Simulation summary

At the r2SCAN level, Os (P63/mmc) (+0.75% shear strain between [0001] and [1-100]) shows a density of states within about 0.2 eV of the Fermi level of 0.574 states/eV per atom, a mean Fermi velocity of 8.190 10⁵ m/s, a Drude plasma energy (mean over directions) of 8.627 eV, a resistivity times mean free path, ρλ (mean over directions) of 5.557 10⁻¹⁶ Ω m², an energy relative to the unstrained cell of 0.664 meV/atom and a shear stress of 2.024 GPa.
At the PBEsol level, TiTaMoAl (P4mm) shows a density of 9.097 g/cm³, a mean distance to the nearest neighbour of 2.729 Å, a lattice constant a of 3.249 Å, a lattice constant c of 6.083 Å and a mean distance from the Mo site to its 12 nearest neighbours of 2.859 Å.
According to r2SCAN, MoWSi4 (Cmmm) has a calculated band gap of 0.00 eV.
According to PET-OMAD-S (machine-learned potential), scheelite-type zirconium germanate has a shear modulus (Hill average) of 89.52 GPa, a Young's modulus (Hill average) of 236.2 GPa, an elastic constant C11 of 396.2 GPa, an elastic constant C12 of 171.2 GPa, an elastic constant C13 of 133.0 GPa and an elastic constant C33 of 314.4 GPa.